DFT results

solid In(C6H13O)3(C7H10N2) (C6H13O has SMILES CCC(C)([O-])CC, C7H10N2 has SMILES CN(C)c1ccncc1), molecular crystal, space group P21/c, 4 formula units per primitive cell | rev-vdW-DF2 | density 1.321 g/cm³ | lattice constant along the unique axis 15.698 Å
dissociation of gaseous ZnH(CF₃)⁺ into Zn(CF₃) and H⁺ | ωB97M-V//ωB97X-D3(BJ) (remark: not checked against measurements) | dissociation energy at 0 K 6.65 eV
hexagonal GaN, nitrogen vacancy defect (Vac_{N}), in the q = +3 charge state | r²SCAN | Bader charge of Ga (mean over 2 atoms 2.3 Å from the defect's centre) 1.49 e | Bader charge of Ga (mean over 2 atoms 2.4 Å from the defect's centre) 1.50 e | Bader charge of N (mean over 12 atoms 3.2 Å from the defect's centre) -1.58 e
the reaction SiH2* → SiH* + H* on Cu(111) | harmonic transition-state theory on rev-vdW-DF2 (remark: this method missed its lab check on barriers) | log10 of the forward rate constant in s⁻¹ (200 °C) 11.1 | log10 of the forward rate constant in s⁻¹ (300 °C) 11.4 | log10 of the forward rate constant in s⁻¹ (400 °C) 11.7 | log10 of the backward rate constant in s⁻¹ (300 °C, per site at unit coverages) 11.0
a-InGaZnO₄ at a low density of 5.53 g/cm³, 24 In atoms, non-defective cell, melt-quench realization 1 | r²SCAN (remark: not checked against measurements; a learned potential made the glass) | mean initial-state In 1s binding-energy shift (of the 11 bonded to 5 O, relative to the mean of all) 0.04 eV | mean initial-state In 1s binding-energy shift (of the 13 bonded to 6 O, relative to the mean of all) -0.03 eV
one P-for-Al substitution 2.8 Å deep in RuAl(100) with Al termination | rev-vdW-DF2 | height of P above the clean surface's top atoms -2.85 Å | displacement of P from the lattice site 0.03 Å | distance from P to the nearest Ru 2.48 Å | distance from P to the nearest Al 2.91 Å | Bader charge of P -0.20 e | largest displacement of a host atom 0.10 Å
solid Ta(NEt2)5, molecular crystal, space group P1, 3 formula units per primitive cell, hypothetical packing copied from the Nb analogue | r2SCAN+rVV10//rev-vdW-DF2 (remark: the same calculation in rev-vdW-DF2 missed its lab check on differences between like compounds) | static sublimation energy (no vibrations) 145.1 kJ/mol | sublimation enthalpy at 298 K (estimated as the static energy minus 2RT) 140.1 kJ/mol
Al₃Ni [No. 62], nickel self-interstitial (Niᵢ), non-split, open-site interstitial, lowest E_f of those found | PBEsol + dilute-defect thermodynamics with r2SCAN vibrations (remark: not checked against measurements) | log10 of the equilibrium concentration per lattice site at 400 °C (stoichiometric crystal) -8.4 | log10 of the equilibrium concentration per lattice site at 400 °C (0.2 at.% excess Al) -13.0 | log10 of the equilibrium concentration per lattice site at 400 °C (0.2 at.% excess Ni) -4.9
hydroxylated α-cristobalite SiO₂(101) with 4.9 single silanols per nm², reaction O-SiMe2(NMe2)* + H2O2 → O-SiMe(NMe2)(OMe)* + H2O (oxidant's insertion; following O-H* + SiMe2(NMe2)2 → O-SiMe2(NMe2)* + HNMe2; the grafted Si is bonded to one O of the surface), surface cell area 1.63 nm² | transition-state theory on ωB97M-V//r2SCAN+rVV10 (remark: not checked against measurements; a structure isn't fully relaxed) | log10 of the rate of crossing the barrier in s⁻¹ (from the gas at 1 Torr, per free site, 100 °C) -25.3 | log10 of the rate of crossing the barrier in s⁻¹ (from the gas at 1 Torr, per free site, 200 °C) -19.6 | log10 of the rate of crossing the barrier in s⁻¹ (from the gas at 1 Torr, per free site, 300 °C) -15.9 | log10 of the rate of crossing the barrier in s⁻¹ (from the gas at 1 Torr, per free site, 400 °C) -13.2 | log10 of the rate constant of crossing the barrier in s⁻¹ (from the adsorbed state, 100 °C) -22.0 | log10 of the rate constant of crossing the barrier in s⁻¹ (from the adsorbed state, 200 °C) -14.7
bare NiSi(010), in the setting Pnma, whose b is the shortest axis, surface Si atom (bonded to 4 Ni and Si, and to F of the adsorbate; 0.1 Å above the adsorbate-free surface's top heavy atom; one of 2 alike) beside reacted XeF2 (split into Xe (on Ni) and 2 × F (on Si)), coverage 0.89 per nm² | r2SCAN+rVV10 (remark: the thin slab distorts; the surface is metastable, as it has a lower form; other products may be lower) | shortest bond length Si-Ni 2.28 Å | longest bond length Si-Ni 2.44 Å | bond length Si-Si 2.47 Å | bond length Si-F (to the adsorbate) 1.61 Å
bare Mo(110), C atom (bonded to H and 2 C, and to Mo of the surface; C-C 1.43 to 1.46 Å, C-surface Mo 2.21 Å; one of 2 alike) of intact adsorbed benzaldehyde, coverage 0.89 per nm² | RPBE ΔSCF on r2SCAN+rVV10 geometries (remark: its lab check passed, but had no case like this) | core-level C 1s binding energy (from the Fermi level, calibrated to one measured line) 284.01 eV
reconstruction of the clean β-phase Ga₂O₃ (010) face, after HF adsorption (15.3 molecules nm⁻²), surface unit cell of 1.37 nm² | r2SCAN+rVV10 (remark: a rebuilt layer, which a real surface needn't reach) | mean Bader charge (added F bonded to 2 Ga) -0.76 e | mean F-Ga bond length (added F bonded to 2 Ga) 1.937 Å
reaction Ti(CH3)* → Ti* + CH3* on Si-terminated C49-TiSi2(021) (axes a < c < b) | harmonic transition-state theory on r2SCAN+rVV10//rev-vdW-DF2 (remark: the same calculation in rev-vdW-DF2 missed its lab check on barriers) | log10 of the forward rate constant in s⁻¹ (200 °C) -0.3 | log10 of the forward rate constant in s⁻¹ (300 °C) 2.0 | log10 of the forward rate constant in s⁻¹ (400 °C) 3.5 | log10 of the backward rate constant in s⁻¹ (300 °C, per site at unit coverages) -1.1
thermal ALD of CoSi₂ on Si-terminated CoSi₂(111) using Co(Me-amd)2 followed by SiH₄, doses: 10 Pa for 2 s then 100 Pa for 10 s, with 5 s purges, Me-amd: N,N'-dimethylacetamidinate | a mean-field microkinetic model on rev-vdW-DF2 (worse than guessing on published processes) (remark: this model missed its lab check; growth from the precursor alone may be false; the precursor already loosens a ligand as it lands; the model has no sink for the precursor's carbon, so any that stays limits growth; rests on which adsorbates are assumed to crowd each other; the precursor may go on decomposing, so the real window may end far lower; the film may be impure; a dose's limit may be the assumed depth at some temperatures) | lowest temperature of the ALD window (scanned from 50 to 400 °C) 275 °C
the reaction MoF5* + SiH3* → MoF4* + SiH3F* on Si-terminated Mo3Si(110) | harmonic transition-state theory on RPBE//rev-vdW-DF2 | log10 of the forward rate constant in s⁻¹ (200 °C, per site at unit coverages) 6.9 | log10 of the forward rate constant in s⁻¹ (300 °C, per site at unit coverages) 7.9 | log10 of the forward rate constant in s⁻¹ (400 °C, per site at unit coverages) 8.6
reaction MoBr₂(CO)₂(g) + e⁻ → MoBr₂(CO)⁻(g) + CO(g) | ωB97M-V//ωB97X-D3(BJ) (remark: not checked against measurements) | thermochemical threshold energy at 0 K -0.93 eV
Lu3Ir3Ga8 [Immm], r2SCAN structure, axes a < b < c | r²SCAN | product ρλ of resistivity and mean free path (constant mean free path, along a) 16.7 ×10⁻¹⁶ Ω m² | product ρλ of resistivity and mean free path (constant mean free path, along b) 19.7 ×10⁻¹⁶ Ω m² | product ρλ of resistivity and mean free path (constant mean free path, along c) 33.8 ×10⁻¹⁶ Ω m² | product ρλ of resistivity and mean free path (constant mean free path, from the conductivity's mean over directions) 21.4 ×10⁻¹⁶ Ω m²
Co(PF₂)* dissociation to Co* + PF₂* over Al/Co-terminated CoAl(110) | r2SCAN+rVV10//rev-vdW-DF2 (remark: the same calculation in rev-vdW-DF2 missed its lab check; the energy of spin polarization is rev-vdW-DF2's; may be too high, as its change with spin is borrowed; the slab's lower magnetic state isn't used) | activation barrier from the adsorbed reactant 0.24 eV
NNb [No. 225], sheared along [11̄0] on (110), cell otherwise free to relax | GGA-PBEsol (remark: the same calculation in r2SCAN missed its lab check; in r2SCAN the structure is unstable, or nearly so, even before it's strained; earlier instabilities weren't tested) | ideal shear strength (first peak of the true stress) 27.5 GPa
aqueous cleavage of the Si-O bond of Si(OH)-O at a bridgehead of the cage Si(OSiH2O)3SiH (a cluster model of SiO2) by acid hydrolysis with H3O⁺, 3 extra explicit H2O, [etchant] = 1 M, associative pathway | ωB97M-V/SMD//B3LYP-D4 (remark: this method missed its lab check; probably too high, as the hydronium must stay beside the bond) | gas-phase electronic part of the Gibbs energy barrier at 25 °C -22.5 kJ/mol | continuum solvation part of the Gibbs energy barrier at 25 °C 44.7 kJ/mol | zero-point part of the Gibbs energy barrier at 25 °C 5.0 kJ/mol | thermal enthalpy part of the Gibbs energy barrier at 25 °C -5.6 kJ/mol | entropic (-TΔS) part of the Gibbs energy barrier at 25 °C 71.2 kJ/mol
reaction Ru(CH₂CHCHCH₂)* + O* → Ru* + CH₂CHCHCH₂O* on Ru(101̄5) | r2SCAN+rVV10//rev-vdW-DF2 (remark: this method puts whole depositions too far uphill) | reaction energy (each species adsorbed separately) 1.21 eV
amorphous In-Ga-Zn oxide (In:Ga:Zn = 1:1:2), Ga atom (bonded to 4 O; 3.62 Å from the defect) at interstitial H (charge +1; as a hydroxyl; nearest metals Ga at 2.4 Å, Zn at 2.5 Å, Ga at 3.2 Å, In at 3.3 Å and In at 3.6 Å) | HSE06 on r2SCAN geometries (remark: such values missed their lab check; a learned potential made the glass) | quadrupole coupling C_Q of ⁷¹Ga -14.2 MHz
clean Co(0001) surface, C atom (bonded to 3 H and Si; one of 3 alike) of intact adsorbed SiMe3(NMe2), adsorption density 1.19 nm⁻² | r2SCAN on r2SCAN+rVV10 geometries (remark: the hole is probably overscreened in this small cell) | Bader charge of C (with the core hole, counting its charge) -1.46 e | adsorbate's gain of Bader electrons with the core hole (which overstates the charge transfer) 0.37
amorphous SiOCN with 11% H (modelled as Si40O40N18C10H14), one H2O molecule, at one cell's lowest site, centred 2.18 Å from the nearest atom of the undisturbed glass, closest contact O to H 2.04 Å, at rest | r2SCAN+rVV10 (remark: the glass is a bond-switching model; for the intact gas, which may also react with the glass) | harmonic wavenumber of the guest with the glass held still (highest mode) 3760 cm-1 | harmonic wavenumber of the guest with the glass held still (2nd highest mode) 3670 cm-1 | harmonic wavenumber of the guest with the glass held still (3rd highest mode) 1620 cm-1 | harmonic wavenumber of the guest with the glass held still (4th highest mode) 470 cm-1 | harmonic wavenumber of the guest with the glass held still (5th highest mode) 450 cm-1 | harmonic wavenumber of the guest with the glass held still (6th highest mode) 390 cm-1